First-principles data

P at the Σ5 (001) twist grain boundary in fcc Ir (substituting for Ir, 1.35 solute atoms per nm²) was studied in PBEsol + Landauer transport (remark: the same calculation in r2SCAN missed its lab check on pure metals' clean boundaries; may not be converged), where its specific resistance added to the clean boundary's equals 0.069 fΩ m², its specific resistance equals 0.670 fΩ m², its mean electron reflection probability equals 57.8 % and its Landauer conductance per area equals 0.8625 ×10¹⁵ S/m².